Computed values

single adsorbed Co atom on Co(0001) surface-alloyed with Ge to 25% of the top layer / RPBE (remark: the added element's arrangement is assumed) / energy change on exchange with a surface atom: -0.953 eV
a single Ru adatom on Cu(100) with Mg in a quarter of its top layer / r2SCAN+rVV10 (remark: the adatom is metastable, as it's lower once it enters or rearranges the surface; the added element's arrangement is assumed) / energy change on exchange with a surface atom: -0.779 eV
a single Ru adatom on one layer of pseudomorphic Pd on Mo(110) / r2SCAN+rVV10 (remark: the added element's arrangement is assumed) / energy change on exchange with a surface atom: -1.607 eV
single Mo adatom on the W(110) surface whose outermost layer is one-quarter Pd / r2SCAN+rVV10 (remark: the added element's arrangement is assumed) / energy change on exchange with a surface atom: -1.739 eV